| crystal | space group | case | experiment | functional | remark | net magnetic moment μ [Bohr magnetons per atom] |
|---|---|---|---|---|---|---|
| In2Mn | P4/mmm, tetragonal | - | - | PBEsol | - | 0.70 |
| AuNi | R-3m, rhombohedral | on the lattice of PdAu | - | r2SCAN | doubtful | 0.35 |
| Mg2MoInO6 | R3 | +2% biaxial strain in the (0001) plane | - | SCAN | - | 0.10 |
| MnO6PdPt | P312, trigonal | - | - | r2SCAN+rVV10 | - | 0.33 |
| vanadium ditelluride | P63mc, hexagonal | - | - | LDA | - | 0.33 |
| Yb2NiPdSb2 | P-4m2 | on the lattice of Yb2PdPtSb2 | - | HSE06 | - | 0.14 |
| TaRuCoCu | Pmmm | - | - | LDA | - | 0.10 |
| Cu2Sb-type manganese aluminum germanide | P4/nmm, tetragonal | - | saturation moment per atom = 0.567 μB (Cu2Sb type, spontaneous moment) | r2SCAN | - | 0.79 |
| FeO4Sr2 | I4/mmm, tetragonal | spins up-up-down-down | - | LDA | - | 0.00 |
| Cr4ZrSe8 | P-3m1 | +2.25% biaxial strain in the (0001) plane, other dimensions held | - | r2SCAN | - | 0.90 |
| Nb3NiO8 | Cm, monoclinic | - | - | PBEsol | - | 0.16 |
| Pb4MnSe2Te3 | I4mm | - | - | PBEsol+U | not the ground state | 0.50 |